Computed values

Crystal & Symmetry & Case & expt. & Functional & Remark & Result \\
\hline
monoclinic Na$_{3}$BN$_{2}$ & P2$_{1}$/c & +1.6% biaxial strain parallel to (100) & - & DFT (r2SCAN) & - & calculated smallest direct gap 2.330 eV \\
orthorhombic sodium oxide & Pnma & +2% strain applied along the [100] axis & unstrained Na2O (Fm-3m): density = 2.36 g/cm³ & DFT-PBE & - & lattice constant a 6.249 Å; lattice constant b 3.741 Å; lattice constant c 7.102 Å; density 2.479 g/cm³; mean distance to the nearest neighbour 2.371 Å; shortest distance from Na to its first shell of neighbours 2.361 Å \\
orthorhombic Sc$_{2}$InGaN$_{4}$ & Pmm2 & +0.5% biaxial strain parallel to (001) & - & DFT (LDA) & - & calculated band gap 1.47 eV \\
ScGaO3 & Pnma & +1.5% uniaxial strain along [001] & - & r²SCANh & - & calculated band gap 5.56 eV \\
L21 MgNi$_{2}$Sn & - & - & - & DFT (LDA) & - & bulk modulus 145 GPa \\
In3GaSe3S & P3m1 & - & - & r²SCAN+D3(BJ) & - & energy of formation -0.67 eV per atom \\
CrPCl & - & sheet & - & DFT (r2SCAN) & doubtful & electron affinity 5.44 eV \\
cubic PtCd$_{2}$ & Fm$\bar{3}$m & constrained to the PtGa$_{2}$ lattice & - & DFT-PBEsol & - & mean distance to the nearest neighbour 2.564 Å; mean distance from the Cd site to its 4 nearest neighbours 2.564 Å \\
monoclinic technetium dioxide & - & - & - & DFT-PBEsol & - & density of states within about 0.4 eV of the Fermi level 0.515 states/eV per atom \\
gallium antimonide & - & 2D sheet & - & DFT-PBE & doubtful & density of states within about 0.2 eV of the Fermi level 0.225 states/eV per atom \\
molybdenum diselenide & - & 2D sheet & - & DFT (LDA) & - & lowest optical phonon at the zone centre (negative if imaginary) 170.3 cm⁻¹ \\
Sb2Se3 & - & sheet & - & hybrid DFT (HSE06) & - & calculated smallest direct gap 1.185 eV \\